Computed values

Co₃Si (space group Fm3̄m); PBEsol+SOC; calculated band gap E_g 0.00 eV; vs experiment: Co3Si (phase not stated): band gap = 0 eV (metallic, no gap)
K₃H₂F (space group P3̄m1); r2SCAN+D3(BJ)+SOC; formation energy from the elements -1.20 eV per atom
HgCd₅S₄Se₂ (space group C2); HSE06+D3(BJ); cell volume per atom 21.8 Å³ per atom
PdSe2F (space group C2221); MS-PBEl; calculated band gap E_g 0.00 eV
Sn3Si3N8 (space group R-3m); r2SCAN; lowest zone-center optical phonon frequency (negative if imaginary) 170.7 cm⁻¹
Rb2NaAlF6 (space group Fm-3m), on the lattice of K2NaAlF6; r2SCAN; calculated direct gap E_g,dir 8.768 eV
LuLiS₂ (space group I4₁/amd); LDA; cell volume per atom 18.2 Å³ per atom
In5GaAsPSb4 (space group Cm), +1% uniaxial strain along [100]; PET-MAD-S 1.6 (machine-learned potential) (remark: without LO-TO splitting); ω_max(Γ) 290 cm⁻¹